Task: estimate the r2SCAN+rVV10 result for a hexagonal Hf(0001)/tetragonal CdZnTe2(100) [zincblende (110)] stack.
Answer: shortest distance across 2.69 Å and interface dipole 0.409 eV